According to r2SCAN, of the electrons alone, at long wavelengths, CaYAlO$_4$ (calcium yttrium aluminate) [I4mm, tetragonal] has a refr. index of 1.953 and a birefringence of 0.032. Experiment gives CaYAlO4 (I4/mmm) a refractive index of 1.929 (at 589 nm, greatest principal value).
At the r2SCAN, of the electrons alone, at long wavelengths level, RbCdScTe$_3$ [Cmcm, orthorhombic] shows a refr. index of 2.635 and a birefringence of 0.643.
At the r2SCAN, of the electrons alone, at long wavelengths level, elpasolite Rb$_2$NaErF$_6$ shows a refr. index of 1.435 and a birefringence of 0.000.
According to r2SCAN, of the electrons alone, at long wavelengths, Na$_2$Zr(O$_2$)$_3$ [P$\bar{6}$2m, hexagonal] has a refr. index of 1.604 and a birefringence of 0.108.
According to r2SCAN, of the electrons alone, at long wavelengths, NaAl(SO$_4$)$_2$ (anhydrous sodium alum) [C2/m, monoclinic] has a refr. index of 1.550 and a birefringence of 0.023.
According to r2SCAN, of the electrons alone, at long wavelengths, KScMo$_2$O$_8$ (potassium scandium double molybdate) [P$\bar{3}$m1, trigonal] has a refr. index of 1.768 and a birefringence of 0.075.
According to r2SCAN, of the electrons alone, at long wavelengths, (H$_3$O)LiSeO$_4$ [Cc, monoclinic] has a refr. index of 1.516 and a birefringence of 0.039.
At the r2SCAN, of the electrons alone, at long wavelengths level, VB$_2$PO$_8$ [P$\bar{4}$, tetragonal] shows a refr. index of 1.735 and a birefringence of 0.010.
According to r2SCAN, of the electrons alone, at long wavelengths, Na$_2$Be(N$_3$)N [P2$_1$/c, monoclinic] has a refr. index of 1.766 and a birefringence of 0.201.
According to r2SCAN, of the electrons alone, at long wavelengths, beta-Li3TaO4 [C2/c] has a refr. index of 1.888 and a birefringence of 0.108.
According to r2SCAN, of the electrons alone, at long wavelengths, Na$_3$VO$_4$ (trisodium orthovanadate) [P$\bar{4}$2$_1$c, tetragonal] has a refr. index of 1.650 and a birefringence of 0.013.
According to r2SCAN, of the electrons alone, at long wavelengths, KNbMoO$_6$ [P1, triclinic] has a refr. index of 2.081 and a birefringence of 0.103.